crystal	space group	system	method	remark	result
TaWSSe3	Cm	-	HSE06+D3(BJ)	-	density of states within about 0.4 eV of the Fermi level 0.253 states/eV per atom
GaAgAuSc	F4̄3m	(110) facet, 6.9 Å thick film	vdW-DF	doubtful: the cells may differ in a second way, such as a distortion that only some of them made, so their differences needn't come from the stated change	density of states within about 0.2 eV of the Fermi level 0.677 states/eV per atom
NaLi2CrO4	I-42m	-	PET-OMat-S (machine-learned potential)	-	shear modulus (Hill average) 25.58 GPa; Young's modulus (Hill average) 66.30 GPa; elastic constant C11 107.6 GPa; elastic constant C12 40.44 GPa; elastic constant C13 47.22 GPa; elastic constant C33 49.06 GPa
Pd₂PtZr	P4/mmm	V_Pt⁰, 32-atom simulation cell	SCAN+rVV10	doubtful: the average over energy may be far from the value at the Fermi level itself, and can even change the other way	density of states within about 0.4 eV of the Fermi level 0.397 states/eV per atom
La2Zn3AlGe4	P-4m2	Cd substituting for Zn (5-fold site), 16.7% Cd	DFT (PBEsol)	doubtful	density of states within about 0.4 eV of the Fermi level 0.438 states/eV per atom
OsRu8As6	R-3	-	hybrid DFT (HSE06)	-	calculated band gap 0.00 eV
ScGe₃	Cmcm	Bᵢ⁰, 32-atom supercell, Sc-rich conditions	PET-OMat-S (machine-learned potential)	-	formation energy 1.39 eV
Ba2InTe4	P21/m	-	BEEF-vdW	doubtful: the k-points may have missed a band edge, or a crossing of bands	density of states within about 0.4 eV of the Fermi level 0.041 states/eV per atom